DFT results

formula, symmetry, system, method, C-O bond distance at the defect site [Å], net integrated spin magnetization [μB]
orthorhombic HfO2, Pca21, "complex formed by a strontium-for-hafnium substitution and a carbon-for-oxygen substitution (SrHf–CO), net charge -2, oxygen site of coordination number 4, defect symmetry C1", r²SCAN, 1.598, 0